Task: estimate the PET-MAD-S 1.6+D3(BJ) (machine-learned potential) result for AlCl6In (space group No. 5) (+1.5% [100] uniaxial strain, lateral dimensions fixed).
Answer: total energy per atom referenced to zero strain 0.989 meV atom⁻¹ and uniaxial stress (tension positive) 0.853 GPa

Task: estimate the PBEsol result for GeSe2 (space group No. 43) (biaxially strained by +2.4% in the (100) plane, cell otherwise fixed).
Answer: total energy per atom referenced to zero strain 2.748 meV atom⁻¹ and mean in-plane stress σ∥ (positive = tensile) 0.790 GPa

Task: estimate the PBEsol result for D023 InPd3 (under uniaxial strain of +1% in the [001] direction).
Answer: total energy per atom referenced to zero strain 0.302 meV atom⁻¹ and uniaxial stress (tension positive) 0.681 GPa

Q: What does PBEsol give for AsGa2In2P3 (space group No. 6) (biaxial ε∥ = -0.75%, (001) plane)?
A: The total energy per atom referenced to zero strain is 1.284 meV atom⁻¹ and the mean in-plane stress σ∥ (positive = tensile) is -1.112 GPa.

Task: estimate the PET-MAD-S 1.6 (machine-learned potential) result for OZn (strained +0.75% in shear between [11-20] and [1-100]).
Answer: total energy per atom referenced to zero strain 0.088 meV atom⁻¹ and shear stress 0.303 GPa

Task: estimate the PET-OMat-S (machine-learned potential) result for NbMoAs4 (space group P2/m) (+2.25% shear strain between [010] and [001]).
Answer: total energy per atom referenced to zero strain 3.093 meV atom⁻¹ and shear stress 2.457 GPa

Task: estimate the PET-OMat-S (machine-learned potential) result for Fe3Sn (space group No. 194) (under uniaxial strain of -0.5% in the [1-100] direction).
Answer: total energy per atom referenced to zero strain 0.165 meV atom⁻¹ and uniaxial stress (tension positive) -0.748 GPa

Task: estimate the r2SCAN result for CdHg3S4 (space group No. 215) (biaxial ε∥ = +3%, (110) plane).
Answer: total energy per atom referenced to zero strain 11.88 meV atom⁻¹ and mean in-plane stress σ∥ (positive = tensile) 2.519 GPa

Task: estimate the rigid-ion Morse (force field) result for tetragonal BaO3Ti (strained +3.6% in shear between [100] and [001]) (remark: doubtful).
Answer: total energy per atom referenced to zero strain 6.783 meV atom⁻¹ and shear stress 4.713 GPa

Task: estimate the PET-OMAD-S (machine-learned potential) result for α-NiS (space group P63/mmc) (-0.75% biaxial strain in the (0001) plane).
Answer: total energy per atom referenced to zero strain 0.614 meV atom⁻¹ and mean in-plane stress σ∥ (positive = tensile) -0.645 GPa

Task: estimate the SevenNet-0 (machine-learned potential) result for Al2Mn3PdZr2 (space group No. 156) (biaxial ε∥ = +1.6%, (10-10) plane).
Answer: total energy per atom referenced to zero strain 4.261 meV atom⁻¹ and mean in-plane stress σ∥ (positive = tensile) 2.504 GPa

Q: What does MACE-MPA-0 (machine-learned potential) give for Cu7Ag2 (space group P-31m) (+4.5% shear strain between [0001] and [1-100])?
A: The total energy per atom referenced to zero strain is 3.093 meV atom⁻¹ and the shear stress is 1.633 GPa.

Q: What does r2SCAN give for Ge2Hf3Ni3Si (space group No. 189) (biaxial ε∥ = +2.4%, (10-10) plane) (remark: doubtful)?
A: The total energy per atom referenced to zero strain is 13.40 meV atom⁻¹.

Q: What does LDA give for L12 Pd3Sn (space group Pm-3m) (+3% biaxial strain in the (111) plane, other dimensions held)?
A: The total energy per atom referenced to zero strain is 34.46 meV atom⁻¹ and the mean in-plane stress σ∥ (positive = tensile) is 11.02 GPa.

Q: What does SevenNet-l3i5 (machine-learned potential) give for NiO3Ti (space group No. 155) (biaxial ε∥ = -1.5%, (0001) plane) (remark: not the ground state)?
A: The total energy per atom referenced to zero strain is 4.292 meV atom⁻¹ and the mean in-plane stress σ∥ (positive = tensile) is -4.472 GPa.

Task: estimate the HISS result for AuPd3Y2 (space group No. 99) (+1.5% [100] uniaxial strain, lateral dimensions fixed).
Answer: total energy per atom referenced to zero strain 1.687 meV atom⁻¹ and uniaxial stress (tension positive) 1.835 GPa

Task: estimate the PET-OMAD-S (machine-learned potential) result for CdPb4S5 (space group No. 139) (under uniaxial strain of -1% in the [100] direction).
Answer: total energy per atom referenced to zero strain 0.366 meV atom⁻¹ and uniaxial stress (tension positive) -0.476 GPa

Task: estimate the PBEsol result for Ag3LaSb2 (space group No. 164) (strained +2.25% in shear between [1-100] and [11-20]).
Answer: total energy per atom referenced to zero strain 1.622 meV atom⁻¹ and shear stress 1.001 GPa

Q: What does rev-vdW-DF2 give for Ca2PbCl6 (space group P-31m) (+1.5% biaxial strain in the (0001) plane, other dimensions held)?
A: The total energy per atom referenced to zero strain is 1.940 meV atom⁻¹ and the mean in-plane stress σ∥ (positive = tensile) is 0.829 GPa.

Task: estimate the MS1 result for Ga2Ru (space group No. 70) (biaxial ε∥ = +0.5%, (001) plane).
Answer: total energy per atom referenced to zero strain 2.014 meV atom⁻¹ and mean in-plane stress σ∥ (positive = tensile) 1.231 GPa

Task: estimate the PET-OMat-S (machine-learned potential) result for K3NiO2 (space group No. 136) (biaxially strained by -3% in the (110) plane, cell otherwise fixed).
Answer: total energy per atom referenced to zero strain 9.631 meV atom⁻¹ and mean in-plane stress σ∥ (positive = tensile) -2.533 GPa

Task: estimate the MACE-MPA-0 (machine-learned potential) result for CaO6SnTe (space group No. 149) (under uniaxial strain of +3% in the [1-100] direction).
Answer: total energy per atom referenced to zero strain 6.383 meV atom⁻¹ and uniaxial stress (tension positive) 4.885 GPa

Task: estimate the PET-OMat-S (machine-learned potential) result for Al2As3In2N (space group No. 38) (strained +6.75% in shear between [100] and [001]).
Answer: total energy per atom referenced to zero strain 12.27 meV atom⁻¹ and shear stress 2.458 GPa

Q: What does PET-MAD-S 1.6 (machine-learned potential) give for PbPt6Ta (space group No. 38) (biaxial ε∥ = +1%, (100) plane)?
A: The total energy per atom referenced to zero strain is 2.313 meV atom⁻¹ and the mean in-plane stress σ∥ (positive = tensile) is 2.212 GPa.